The initial uptake of tetrakis(ethylmethylamido)hafnium after the inhibitor butanal (100 Pa; a layer with a one-molecule gap in each cell wherever it stays) on clean ruthenium (0001) versus OH-terminated amorphous SiO2 (4.1 OH/nm²) (partial pressure of the precursor: 10 Pa) was studied in transition-state theory on rev-vdW-DF2//r2SCAN+rVV10 (no better than guessing on published processes) (remark: this method missed its lab check on sticking probabilities; first steps on ideal surfaces, not a film's selectivity; one patch of a glass that a learned potential made; the slab has a lower form; this approach missed its lab check on selectivity; uptake on Ru(0001) may be too high; uptake on SiO2 may be too high), where its log10 of the relative uptake rate on Ru(0001) versus SiO2 at 150 °C equals -9.1, its log10 of the relative uptake rate on Ru(0001) versus SiO2 at 250 °C equals -9.4 and its log10 of the relative uptake rate on Ru(0001) versus SiO2 at 350 °C equals -9.6.